[r2SCAN+rVV10] GaBP2 (space group P3m1): theoretical VBM–CBM gap = 0.55 eV